[the Bethe-Salpeter equation (on r2SCAN's bands, from G0W0's gap)] Ta₃BiO₉ (P2₁/m): calculated energy of the lowest optically active exciton (with E_g from G0W0) = 4.52 eV
[the Bethe-Salpeter equation (on r2SCAN's bands, from G0W0's gap)] BaTi2O5 (C2): calculated energy of the lowest optically active exciton (with E_g from G0W0) = 4.35 eV
[the Bethe-Salpeter equation (on r2SCAN's bands, from G0W0's gap)] NbBO₄ (I4₁/amd): calculated energy of the lowest optically active exciton (with E_g from G0W0) = 3.87 eV
[the Bethe-Salpeter equation (on r2SCAN's bands, from G0W0's gap)] In₂Lu₄O₉ (P3̄c1), gap: G0W0: calculated energy of the lowest optically active exciton (with E_g from G0W0) = 4.99 eV
[the Bethe-Salpeter equation (on r2SCAN's bands, from G0W0's gap)] SrCaTi2Ge2O10 (P21): calculated energy of the lowest optically active exciton (with E_g from G0W0) = 4.26 eV
[the Bethe-Salpeter equation (on r2SCAN's bands, from G0W0's gap)] ScLiRb₂Cl₆ (Fm3̄m): calculated energy of the lowest optically active exciton (with E_g from G0W0) = 5.91 eV
[the Bethe-Salpeter equation (on r2SCAN's bands, from G0W0's gap)] Ga₄Sr₃O₉ (P1̄): calculated energy of the lowest optically active exciton (with E_g from G0W0) = 5.05 eV
[the Bethe-Salpeter equation (on r2SCAN's bands, from G0W0's gap)] Ga₄Ca₃O₉ (Cmm2): calculated energy of the lowest optically active exciton (with E_g from G0W0) = 4.94 eV
[the Bethe-Salpeter equation (on r2SCAN's bands, from G0W0's gap)] Rb2AlH2F3 (Cmmm), gap: G0W0: calculated energy of the lowest optically active exciton (with E_g from G0W0) = 6.54 eV
[the Bethe-Salpeter equation (on r2SCAN's bands, from G0W0's gap)] NdBr₂Cl (Pm) (remark: 4f levels left out): calculated energy of the lowest optically active exciton (with E_g from G0W0) = 5.56 eV
[the Bethe-Salpeter equation (on r2SCAN's bands, from G0W0's gap)] LiInGe2O6 (C2/c): calculated energy of the lowest optically active exciton (with E_g from G0W0) = 5.08 eV
[the Bethe-Salpeter equation (on r2SCAN's bands, from G0W0's gap)] RhBO₃ (R3̄c): calculated energy of the lowest optically active exciton (with E_g from G0W0) = 2.69 eV
[the Bethe-Salpeter equation (on r2SCAN's bands, from G0W0's gap)] KNOF₂ (Pnma): calculated energy of the lowest optically active exciton (with E_g from G0W0) = 3.58 eV